First-principles data

Crystal & Space group & System & observed & Functional & Remark & Result \\
\hline
Mn₂FeGa₂Al intermetallic & P4/nmm & - & - & DFT (r2SCAN) & - & bulk elastic modulus 114 GPa \\
titanium carbide (Ti₃C) & P-6m2 & - & - & DFT (r2SCAN) & the magnetic order is undecided & maximum atomic magnetic moment μ_max 0.06 μB; magnetization 0.00 T; unsigned degree of spin polarisation at E_F 7 %; lowest energy among non-FM spin configurations, referenced to FM 1 meV per magnetic atom \\
As₂Se₃ & P2₁2₁2 & - & As2Se3 (amorphous): optical gap 1.76 eV (298 K, Tauc gap) & r2SCAN+D4 & - & calculated bandgap 1.31 eV \\
yttrium cadmium gallium germanide (Y₂CdGa₃Ge) & Cmcm & - & - & DFT (r2SCAN) & - & total magnetic moment per atom 0.00 μ_B/atom \\
LaZn3N3 & P63/mmc & - & - & hybrid DFT (HSE06) & - & calculated smallest direct gap 1.90 eV; calculated E_g^SOC 1.89 eV; mass per unit volume 6.69 g cm⁻³; energy relative to competing phases 41 meV per atom \\
Ni7Al & Fm-3m & - & - & DFT (r2SCAN) & - & total magnetic moment per atom 0.50 μ_B/atom \\
SrCaAlSbO₆ & Pc & - & - & DFT (r2SCAN) & - & bulk elastic modulus 179 GPa \\
CaCdGe₂N₄ & I-4 & against: water & - & G0W0@r2SCAN & - & calculated G₀W₀ gap 2.81 eV \\
barium bismuth oxide (BaBiO₃) & P-1 & - & - & DFT (PBEsol) & - & calculated smallest direct gap 0.81 eV \\
Zr₇Sn₁₅TcSbO₄₈ & P1 & - & - & DFT (r2SCAN) & - & total magnetic moment per atom 0.06 μ_B/atom \\
AlHf4Ta2N8 & I4/mmm & interstitial He & - & DFT (r2SCAN) & - & E_bind (single He interstitial) -0.76 eV; ΔV_rel(He_i) 1.3 Å3; total magnetic moment of the cell with one extra He atom relative to the pristine cell 0.00 μB \\
TiW₇ intermetallic & P4/mmm & (101) surface plane & - & DFT (r2SCAN) & - & surface energy γ 3.74 J/m^2 \\
yttrium selenide (Y₂Se₃) & Pnma & start: r²SCAN & - & GW (G0W0@r2SCAN) & - & calculated bandgap 1.44 eV \\
Cs4NaSnWO3F9 & R3m & - & - & DFT (r2SCAN) & - & mean atomic volume 19.3 Å³ per atom \\
RbGeB₃O₇ & Pna2₁ & - & - & DFT (r2SCAN) & - & shear modulus 23 GPa; Young's modulus of elasticity 56 GPa \\
Ni₂CuAl₃ intermetallic & Cmmm & - & - & DFT (r2SCAN) & - & mass per unit volume 6.00 g cm⁻³; energy relative to competing phases 12 meV per atom; atomization energy per atom 4.54 eV atom⁻¹; density of states at the Fermi level 0.28 per eV per atom \\
BeGeAs₂ & Pca2₁ & (001) surface plane & - & DFT (r2SCAN) & may be polar & surface energy γ 1.07 J/m^2 \\
Cs₄Ni₂Te₅S & P1 & - & - & r2SCAN+rVV10 & - & bulk elastic modulus 20 GPa \\
hafnium manganese arsenide (HfMnAs₂) & P-3m1 & - & - & DFT (r2SCAN) & - & mass per unit volume 8.35 g cm⁻³; energy relative to competing phases -35 meV per atom; atomization energy per atom 4.69 eV atom⁻¹; density of states at the Fermi level 0.34 per eV per atom \\
Rb2Pd2S3 & Fmmm & P on S's site & - & the study of a defect (r2SCAN+rVV10, against HSE06's band edges) & - & defect formation energy for a midgap Fermi level, minimized over the allowed atomic chemical potentials 1.73 eV \\
RbPb₂₆Se₂₆F & R3m & (01-12) surface plane & - & DFT (r2SCAN) & - & surface energy γ 0.20 J/m^2 \\
Ba₄V₂O₈Te & I-42d & (112) surface plane & - & DFT (r2SCAN) & - & surface energy γ 0.42 J/m^2 \\
Ta₃Au₄ intermetallic & I4/mmm & - & - & DFT (PBEsol) & - & mean atomic volume 17.2 Å³ per atom \\
lanthanum bismuth tungsten oxide (LaBiW₂O₉) & P2₁/c & - & - & DFT (r2SCAN) & - & mass per unit volume 8.02 g cm⁻³; energy relative to competing phases 44 meV per atom; atomization energy per atom 6.14 eV atom⁻¹ \\
Ti₄WC₄N & P6₃/mmc & - & - & DFT (r2SCAN) & - & mass per unit volume 7.27 g cm⁻³; energy relative to competing phases 13 meV per atom; atomization energy per atom 7.23 eV atom⁻¹; density of states at the Fermi level 0.25 per eV per atom \\
thortveitite-type In₂Si₂O₇ & - & - & density 5112 kg/m³ & hybrid DFT (HSE06) & - & calculated smallest direct gap 4.82 eV; calculated E_g^SOC 4.75 eV; mass per unit volume 5.01 g cm⁻³; energy relative to competing phases -12 meV per atom \\
barium niobium oxide (Ba₅Nb₆O₁₈) & P4/mmm & - & - & DFT (r2SCAN) & - & calculated bandgap 0.00 eV \\
rubidium platinum telluride (RbPtTe) & P2₁3 & - & - & DFT (r2SCAN) & - & mean atomic volume 31.2 Å³ per atom \\
strontium magnesium beryllium arsenide (SrMgBe₄As₄) & P-3m1 & - & - & DFT (r2SCAN) & - & mass per unit volume 4.26 g cm⁻³; energy relative to competing phases 15 meV per atom; atomization energy per atom 3.59 eV atom⁻¹ \\
praseodymium ruthenium germanide (Pr₂Ru₃Ge₅) & P4/mnc & (111) surface plane & - & DFT (r2SCAN) & - & surface energy γ 1.37 J/m^2 \\
cesium magnesium chloride (Cs₄MgCl₆) & R-3c & - & - & r2SCAN+rVV10 & - & mean atomic volume 34.3 Å³ per atom \\
Zr₂TaRe₃ intermetallic & R-3m & (11-20) surface plane & - & DFT (r2SCAN) & - & surface energy γ 2.95 J/m^2 \\